Y6Pd2C in P21/c | r²SCAN | DOS at the Fermi level 0.97 per eV per atom
La2Ag3Ga in Pmm2 | r²SCAN | DOS at the Fermi level 0.65 per eV per atom
Ca3Ni2PdPt6 in R-3m | r²SCAN | DOS at the Fermi level 0.45 per eV per atom
NP-LaPdSn | r²SCAN | DOS at the Fermi level 0.80 per eV per atom
MgRhPdZn in F-43m | r²SCAN | DOS at the Fermi level 0.29 per eV per atom
Pd8Se in P-62m | r²SCAN | DOS at the Fermi level 1.11 per eV per atom
Ti6NbIn3 in P2_1/m | r²SCAN | DOS at the Fermi level 0.63 per eV per atom
Hf4Ru5Al in P4/mmm | r²SCAN | DOS at the Fermi level 0.19 per eV per atom
Ba2Sr3Si4 in P2_1/c | r²SCAN | DOS at the Fermi level 0.49 per eV per atom
KH2C10O8S4 in P-1 | r²SCAN | DOS at the Fermi level 0.099 per eV per atom
Co2RuInC in P4/mmm | r²SCAN | DOS at the Fermi level 0.36 per eV per atom
Sc3SbTe2 in C2/c | r2SCAN+rVV10 | DOS at the Fermi level 0.56 per eV per atom